Calculated properties

YZn5 (space group P6/mmm, no. 191); PET-OMAD-S (machine-learned potential) (remark: without LO-TO splitting); highest-frequency Γ mode without LO–TO splitting: 249 cm⁻¹
B2 RuTi; AM05; computed energy band gap: 0.0 eV [expt.: band gap = 0 eV (B2, a metal, no gap)]
TaTiMoP3 (space group P3m1, no. 156); DFT (PBEsol); E_form: -1.0 eV per atom
NbSiC2 (space group P-4m2, no. 115); DFT (PBE); elastic stiffness coefficient c13: 141.8 GPa; elastic stiffness coefficient c33: 307.8 GPa; elastic stiffness coefficient c44: 61.83 GPa; VRH Poisson's ratio: 0.375; longitudinal sound velocity v_l (polycrystalline): 7.297 km s⁻¹; transverse sound velocity v_t of the polycrystalline aggregate: 3.264 km s⁻¹
InGa2AlP4 (space group P-4m2, no. 115); DFT (PBEsol); elastic stiffness coefficient c13: 60.03 GPa; elastic stiffness coefficient c33: 122.0 GPa; elastic stiffness coefficient c44: 57.30 GPa; VRH Poisson's ratio: 0.265; empirical Vickers hardness estimate: 6.747 GPa; longitudinal sound velocity v_l (polycrystalline): 5.971 km s⁻¹
α-WC, under an applied pressure of 2.5 GPa; r2SCAN meta-GGA; average DOS within approximately ±0.2 eV of the Fermi level: 0.131 states/eV per atom; intraband plasma frequency ω_p (isotropic average): 3.146 eV; intraband plasma energy for polarisation parallel to the basal plane: 3.172 eV; c-axis Drude plasma frequency: 3.095 eV; bulk resistivity × MFP, directional mean: 28.02 10⁻¹⁶ Ω m²; ab-plane ρ × λ: 26.53 10⁻¹⁶ Ω m²
perovskite KZnF3; DFT (PBE) (remark: doubtful); direction-averaged hole mass m_h (harmonic mean): 1.184 mₑ
Ir2CuAl (space group P4/mmm, no. 123); DFT (PBEsol); E_form: -0.4 eV per atom
NaBr (space group Fm-3m, no. 225), at the lattice parameters of NaCl; DFT (PBE); direction-averaged hole mass m_h (harmonic mean): 0.875 mₑ
Heusler TiRu2Al (space group Fm-3m, no. 225); WC; ⟨v_F⟩: 3.392 10⁵ m/s
MgCu2-type SrAl2 (space group Fd-3m, no. 227); DFT (PBEsol); average DOS within approximately ±0.2 eV of the Fermi level: 0.488 states/eV per atom; Voigt–Reuss–Hill shear modulus: 39.84 GPa; isotropic Young's modulus in the Voigt–Reuss–Hill (VRH) scheme: 95.09 GPa; elastic stiffness coefficient c11: 101.5 GPa; elastic stiffness coefficient c12: 26.77 GPa; elastic stiffness coefficient c44: 41.59 GPa
Y2C (space group R-3m); DFT (PBEsol); average DOS within approximately ±0.2 eV of the Fermi level: 0.932 states/eV per atom; ⟨v_F⟩: 2.285 10⁵ m/s; intraband plasma frequency ω_p (isotropic average): 2.615 eV; intraband plasma energy for polarisation parallel to the basal plane: 2.944 eV; c-axis Drude plasma frequency: 1.783 eV; bulk resistivity × MFP, directional mean: 17.52 10⁻¹⁶ Ω m²
ordered AlSb0.75As0.25 (space group P-43m, no. 215); DFT-LDA; atomic volume: 27 Å³/atom
Hf3Be (space group P6_3/mmc, no. 194); PET-OMAD-S (machine-learned potential); E_form: 0.1 eV per atom
Hg2ZnS3 (space group P3m1, no. 156); r2SCAN meta-GGA (remark: doubtful); E_form: -0.4 eV per atom
zinc-blende GaAs (space group F-43m, no. 216), under uniaxial strain of -1.2% in the [110] direction; GFN1-xTB (tight binding); wavenumber of the lowest-lying optical phonon at the Brillouin zone centre (negative if imaginary): 212.9 cm⁻¹